According to PBEsol+DMFT, the Ru_Fe defect (next to 6 Fe and 2 Mn) in MnFe4Co2 in Fmm2 (25% Ru-doped) has a highest long-lived on-site d-electron moment in the paramagnetic (PM) phase of 2.089 μ_B and a largest instantaneous d-shell magnetic moment of 2.501 μ_B. At the PBEsol+DMFT level, a (100)-cut slab of CrP2 (around 7 angstroms thick, outermost chromium swapped out for molybdenum) shows a highest long-lived on-site d-electron moment in the paramagnetic (PM) phase of 0.220 μ_B, a largest instantaneous d-shell magnetic moment of 1.841 μ_B and a quasiparticle mass renormalization of 1.155. At the PBEsol+DMFT level, the Sn_Bi defect in Pd3Bi2MnO8 in P-1 (1 out of 4) shows a highest long-lived on-site d-electron moment in the paramagnetic (PM) phase of 2.927 μ_B and a largest instantaneous d-shell magnetic moment of 3.111 μ_B. According to PBEsol+DMFT, the Pt_Ga defect in D019 Fe3Ga (1 out of 6) has a highest long-lived on-site d-electron moment in the paramagnetic (PM) phase of 1.499 μ_B and a largest instantaneous d-shell magnetic moment of 2.198 μ_B. According to PBEsol+DMFT, the Cd_Tl defect (9-fold site) in Tl3FeCl5 in Fmmm (1 out of 12) has a highest long-lived on-site d-electron moment in the paramagnetic (PM) phase of 3.845 μ_B and a largest instantaneous d-shell magnetic moment of 3.868 μ_B. According to PBEsol+DMFT, the Ta_V defect in V3Te in Pm-3n (1 out of 24) has a highest long-lived on-site d-electron moment in the paramagnetic (PM) phase of 0.169 μ_B and a largest instantaneous d-shell magnetic moment of 1.905 μ_B. At the PBEsol+DMFT level, MnPt2Al(110) surface in P4/mmm (12.1 Å thick film) (remark: not the ground state) shows a highest long-lived on-site d-electron moment in the paramagnetic (PM) phase of 4.198 μ_B and a largest instantaneous d-shell magnetic moment of 4.263 μ_B. According to PBEsol+DMFT, the (001) surface of ZrNbSb in I4/mmm (7.4 Å film) has a highest long-lived on-site d-electron moment in the paramagnetic (PM) phase of 0.101 μ_B, a largest instantaneous d-shell magnetic moment of 1.684 μ_B and a quasiparticle mass renormalization of 1.050. According to PBEsol+DMFT, CaFeNiSi2 in I-4m2 has a highest long-lived on-site d-electron moment in the paramagnetic (PM) phase of 0.318 μ_B, a largest instantaneous d-shell magnetic moment of 1.717 μ_B and a quasiparticle mass renormalization of 1.302. According to PBEsol+DMFT, ZrTaNi2Ge4 in P4mm has a highest long-lived on-site d-electron moment in the paramagnetic (PM) phase of 0.146 μ_B, a largest instantaneous d-shell magnetic moment of 1.001 μ_B and a quasiparticle mass renormalization of 1.238. At the PBEsol+DMFT level, the As_Sn defect in Fe3SnC in Pm-3m (1 out of 8) shows a highest long-lived on-site d-electron moment in the paramagnetic (PM) phase of 0.608 μ_B and a largest instantaneous d-shell magnetic moment of 1.819 μ_B. At the PBEsol+DMFT level, Rb2NiS2 in Immm shows a highest long-lived on-site d-electron moment in the paramagnetic (PM) phase of 0.000 μ_B and a largest instantaneous d-shell magnetic moment of 0.897 μ_B. At the PBEsol+DMFT level, the Rh_Nb defect in NbO in Pm-3m (8.33% Rh-doped) shows a highest long-lived on-site d-electron moment in the paramagnetic (PM) phase of 0.922 μ_B and a largest instantaneous d-shell magnetic moment of 1.583 μ_B. According to PBEsol+DMFT, Nb2CrRuN2(110) surface in P4mm (4.3 Å thick film) has a highest long-lived on-site d-electron moment in the paramagnetic (PM) phase of 0.846 μ_B, a largest instantaneous d-shell magnetic moment of 2.258 μ_B and a quasiparticle mass renormalization of 1.424. At the PBEsol+DMFT level, the neutral H_i defect in CrAsSe in P213 (24-site supercell) shows a highest long-lived on-site d-electron moment in the paramagnetic (PM) phase of 3.352 μ_B and a largest instantaneous d-shell magnetic moment of 3.558 μ_B. At the PBEsol+DMFT level, LaCo2BP in I4mm shows a highest long-lived on-site d-electron moment in the paramagnetic (PM) phase of 0.127 μ_B and a largest instantaneous d-shell magnetic moment of 1.402 μ_B. According to PBEsol+DMFT, NaCaCrH6 in F-43m has a highest long-lived on-site d-electron moment in the paramagnetic (PM) phase of 3.233 μ_B and a largest instantaneous d-shell magnetic moment of 3.413 μ_B. At the PBEsol+DMFT level, the Al_Mn defect in CsMnAs in P4/nmm (1 out of 8) shows a highest long-lived on-site d-electron moment in the paramagnetic (PM) phase of 3.594 μ_B and a largest instantaneous d-shell magnetic moment of 3.738 μ_B. At the PBEsol+DMFT level, MgAgAs-type ErNiSb shows a highest long-lived on-site d-electron moment in the paramagnetic (PM) phase of 0.036 μ_B and a largest instantaneous d-shell magnetic moment of 0.951 μ_B. At the PBEsol+DMFT level, MnRh3Pt(010) surface in P21/m (7.6 Å thick film) (remark: not the ground state) shows a highest long-lived on-site d-electron moment in the paramagnetic (PM) phase of 4.004 μ_B and a largest instantaneous d-shell magnetic moment of 4.098 μ_B. At the PBEsol+DMFT level, a (10-11)-cut slab of Ni2AuIn4 (approximately 7 Å thick, indexed in the unit cell of the ordered structure) shows a highest long-lived on-site d-electron moment in the paramagnetic (PM) phase of 0.049 μ_B, a largest instantaneous d-shell magnetic moment of 0.950 μ_B and a quasiparticle mass renormalization of 1.141. At the PBEsol+DMFT level, TiCr2 in Fd-3m shows a highest long-lived on-site d-electron moment in the paramagnetic (PM) phase of 0.137 μ_B and a largest instantaneous d-shell magnetic moment of 1.992 μ_B. According to PBEsol+DMFT, the Nb_Hf defect in HfCo4Al3 in P4/mmm (1 out of 4) has a highest long-lived on-site d-electron moment in the paramagnetic (PM) phase of 0.261 μ_B and a largest instantaneous d-shell magnetic moment of 1.700 μ_B. According to PBEsol+DMFT, PdTl2(101) surface in I4/mcm (4.4 Å thick film) has a highest long-lived on-site d-electron moment in the paramagnetic (PM) phase of 0.016 μ_B and a largest instantaneous d-shell magnetic moment of 0.644 μ_B.